First-principles data

solid Hf2(NMe2)8, 2 formula units per primitive cell of the C2/c molecular crystal
functional: rev-vdW-DF2
ρ_calc: 1.900 g/cc
unique-axis lattice constant: 8.397 Å
lowest optic mode frequency at the Brillouin-zone centre: 19 cm^-1

w-Al₀.₆₇Sc₀.₃₃N(0001) capacitor (Pt(111) electrodes, shorted, V = 0), 8 cation planes thick, ordered alloy with zigzag chains of the rarer cation, fcc Pt strained to fit the film, abrupt single-domain model, with 2/3 N added for each outermost cation at its top interface, polarized toward the top interface
functional: PBEsol on r2SCAN+rVV10 geometries
remark: not checked against measurements
out-of-plane electric field E_film (negative if opposed to the polarization P): 2.2 MV/cm

Σ83(119) STGB with tilt axis [11̄0] in fcc Au
functional: DFT-PBEsol
remark: not checked against measurements; a lower structure may exist; the work of separation may be too high; may not be converged; may depend on the cell's size
interfacial work of separation: 2.05 J m⁻²

gaseous GeMe(OH)2, name: dihydroxo(methyl)germanium
functional: r2SCAN-D4//ωB97X-D3(BJ)
remark: not checked against measurements
vertical ionization potential: 8.05 eV
adiabatic ionization energy: 7.03 eV
vertical EA: 0.95 eV
adiabatic electron affinity: 1.72 eV
anion vertical detachment energy: 2.32 eV

methylated amorphous SiO2 (a model of SiOCH), with 2.8 Si-CH3 and 1.4 OH per nm², reaction O-H* + HfCl4 → O-HfCl3* + HCl, 1.45 nm² cell, gas at 10 Pa
functional: transition-state theory on ωB97M-V//r2SCAN+rVV10
remark: r2SCAN+rVV10 missed its lab check on sticking probabilities; one patch of a glass that a learned potential made; the slab may have a lower form
log10 of the net rate per site in s⁻¹ at 150 °C, ignoring competing reactions: 2.7
log10 of the net rate per site in s⁻¹ at 250 °C, ignoring competing reactions: 2.1
log10 of the net rate per site in s⁻¹ at 350 °C, ignoring competing reactions: 1.7
log10 of the net rate per site in s⁻¹ at 450 °C, ignoring competing reactions: 1.4

reaction SiN(C(CH3)(NCH3))(CH3)* → Me-amd* + Si* on Ni/Si-terminated NiSi(111), Me-amd: N,N'-dimethylacetamidinate
functional: RPBE//rev-vdW-DF2
remark: the surface itself rearranges
intrinsic activation energy of the surface step, from the adsorbed reactant: 0.75 eV

monoclinic Hf₀.₅Zr₀.₅O₂, space group P21/c, with Si substituted on 6.25% of the cation sublattice, ε_xx = ε_yy = -1% referred to the polar phase's (111) plane, this phase's own lowest-energy orientation, one SQS realization, Hf₁₅Zr₁₅Si₂O₆₄
functional: r2SCAN+rVV10
remark: not checked against measurements; the monoclinic phase is strongly distorted
total energy relative to the ferroelectric orthorhombic (Pca2_1) film: -4.3 meV per formula unit

vapor-phase ligand metathesis of IrF₆ with Al(C₂H₅)₃ giving Ir(C₂H₅)F₅ and Al(C₂H₅)₂F
functional: PW6B95-D3(BJ)//ωB97X-D3(BJ)
remark: not checked against measurements; strong spin-orbit coupling is left out
transition-state enthalpy at 298 K (relative to the separated reactants, quartet path, step 2 of 2): -240.5 kJ/mol